1. ferroelectric orthorhombic hafnia, nearest-neighbor Si_Hf–F_O pair: PBE0 (remark: some electrons of F_O–Si_Hf(-2) may be the host's own) binding energy (isolated defects minus complex) for F_O× + Si_Hf′′ -> (F_O-Si_Hf)′′ 1.14 eV
2. α-stannous oxide (#129), nearest-neighbor Hᵢ–Hᵢ pair: r2SCAN binding energy (isolated defects minus complex) for Hᵢ• + Hᵢ• -> (Hᵢ-Hᵢ)•• 0.15 eV
3. HgCu₂SiTeS₃ (#8), Cr_Cu: r2SCAN with HSE06 band edges zero-phonon line (ZPL) for hole capture at q = 0 0.95 eV, Franck–Condon relaxation energy on hole trapping by the 0 charge state 0.31 eV, mean phonon energy ħω for hole capture at q = 0 19 meV, crossing-point barrier for nonradiative multiphonon hole capture by the center in charge state 0 0.33 eV, PL peak position for radiative hole capture by the 0 charge state 0.64 eV, full width at half maximum of the emission band at room temperature for hole capture at charge 0 0.30 eV
4. GaIrSrBa (#160): r2SCAN+rVV10 theoretical energy gap including spin-orbit interaction 0.00 eV
5. rubidium iron pyrophosphate (#14), (001) slab, half a plane of O termination above half a plane of O and Rb: r2SCAN+U surface energy 0.50 J m⁻²
6. dysprosium niobate (#88), F_O: r2SCAN with HSE06 band edges zero-phonon line (ZPL) for hole capture at q = 0 4.12 eV, Franck–Condon relaxation energy on hole trapping by the 0 charge state 0.98 eV, mean phonon energy ħω for hole capture at q = 0 73 meV, crossing-point barrier for nonradiative multiphonon hole capture by the center in charge state 0 2.53 eV, PL peak position for radiative hole capture by the 0 charge state 3.14 eV, full width at half maximum of the emission band at room temperature for hole capture at charge 0 0.67 eV
7. WLu₂O₆ (#19), Oᵢ: r2SCAN with HSE06 band edges E_ZPL (electron capture, initial charge -1) 2.51 eV, structural relaxation energy after a defect of charge -1 captures an electron 1.68 eV, mean phonon energy of the q → q − 1 electron-capture transition with q = -1 61 meV, classical barrier height Eb for radiationless electron capture at defect charge -1 0.10 eV, emission peak energy for radiative electron capture in charge state -1 0.83 eV, 300 K emission peak width (FWHM) for capture of a CBM electron by the -1 charge state 0.83 eV
8. silicon pyrophosphate (#176), Nb_Si: r2SCAN with HSE06 band edges (remark: further charges may be stable) (0/-1) defect level above the top of the valence band 5.60 eV, (0/-1) defect level below the bottom of the conduction band 2.59 eV
9. Ga₂GeTe (#122), F_Te, in the growth that favours it most: r2SCAN+rVV10 with HSE06 band edges defect formation energy at mid-gap 2.01 eV
10. ordered GeSe₀.₇₅S₀.₂₅ (#2), V_Se×, site 2i at 0.3 0.81 0.85, Se-rich: r2SCAN+rVV10 defect formation enthalpy ΔHf 2.40 eV
11. Al4SnSe7 (Pc), Se on Sn's site: r2SCAN+rVV10 with HSE06 band edges (-1/-2) defect level above the top of the valence band 1.45 eV, (-1/-2) defect level below the bottom of the conduction band 1.76 eV, (-2/-4) defect level above the top of the valence band 2.50 eV, (-2/-4) defect level below the bottom of the conduction band 0.71 eV
12. cubic scandia (#206), nearest-neighbor V_Sc–Si_Sc pair: r2SCAN binding energy (isolated defects minus complex) for Si_Sc• + V_Sc′′′ -> (Si_Sc-V_Sc)′′ 1.00 eV, binding energy (isolated defects minus complex) for Si_Sc′ + V_Sc′′′ -> (Si_Sc-V_Sc)′′′′ -0.07 eV
13. anatase (titania), Mg_Ti: HSE06 (remark: shallow levels aren't counted) lowest stable q -2 e
14. ordered Hg₀.₇₅Zn₀.₂₅S (#215), Li_Hg, in the growth that favours it most: r2SCAN+rVV10 with HSE06 band edges (remark: further charges may be stable) E_form at the VBM (q = +1) 0.70 eV, E_form at the VBM (q = -1) 0.83 eV
15. Ca₄PNSe (#63), (110) slab, half a plane of Ca termination above Ca, from the bulk band edges: r2SCAN E_vac − E_VBM 2.10 eV
16. w-aluminum nitride, nearest-neighbor Nᵢ–Zr_Al pair: HSE06 binding energy (isolated defects minus complex) for Zr_Al• + Nᵢ• -> (Zr_Al-Nᵢ)•• -0.58 eV, binding energy (isolated defects minus complex) for Zr_Al• + Nᵢ× -> (Zr_Al-Nᵢ)• 0.90 eV, binding energy (isolated defects minus complex) for Zr_Al• + Nᵢ′ -> (Zr_Al-Nᵢ)× 1.72 eV, binding energy (isolated defects minus complex) for Zr_Al′ + Nᵢ′ -> (Zr_Al-Nᵢ)′′ 2.83 eV
17. bulk 2H-molybdenum disulphide (#194), Al interstitial migration, +1 charge state: r2SCAN migration energy in the (0 0 1) plane 1.39 eV
18. Al3O3N (R-3m), N on O's site: r2SCAN with HSE06 band edges (+2/+1) defect level above the top of the valence band 0.41 eV, (+2/+1) defect level below the bottom of the conduction band 5.44 eV, (+1/0) defect level above the top of the valence band 0.86 eV, (+1/0) defect level below the bottom of the conduction band 4.99 eV, (0/-1) defect level above the top of the valence band 1.77 eV, (0/-1) defect level below the bottom of the conduction band 4.09 eV
19. CuCsS₄ (#19), Hᵢ: DD-RSH-CAM (+1/0) defect level above the top of the valence band 1.09 eV, (+1/0) defect level below the bottom of the conduction band 2.57 eV, (0/-1) defect level above the top of the valence band 1.72 eV, (0/-1) defect level below the bottom of the conduction band 1.93 eV
20. SnS₀.₅O₁.₅ (#136), randomly substituted solid solution: r2SCAN (remark: The cell didn't keep the structure that is given, since its atoms moved up to 1.2 Å from their sites, so its values are those of a distorted form) average Sn–O bond length 2.14 Å, average Sn–S bond length 2.48 Å
21. β-GaSe (P63/mmc), Cl on Se's site: r2SCAN+rVV10 with HSE06 band edges zero-phonon line (ZPL) for hole capture at q = -1 1.07 eV, Franck–Condon relaxation energy on hole trapping by the -1 charge state 0.65 eV, mean phonon energy ħω for hole capture at q = -1 15 meV, lower limit of the Huang-Rhys parameter for hole capture at q = -1 44.4, crossing-point barrier for nonradiative multiphonon hole capture by the center in charge state -1 0.07 eV
22. PdTe2 (P-3m1), (10-10) surface, ending in Te over Pd: r2SCAN+rVV10 surface energy 0.60 J m⁻²
23. AlCd₂AgTe₄ (#121), Cd_Al: r2SCAN+rVV10 with HSE06 band edges (0/-1) defect level above the top of the valence band 0.14 eV, (0/-1) defect level below the bottom of the conduction band 1.69 eV
24. Ga₂ZnGeN₄ (#121), Ga_Ge, in equilibrium with the phases into which the crystal would decompose: r2SCAN with HSE06 band edges (remark: further charges may be stable) E_form at the VBM (q = +1) 2.75 eV, E_form at the VBM (q = 0) 2.33 eV, E_form at the VBM (q = -1) 2.76 eV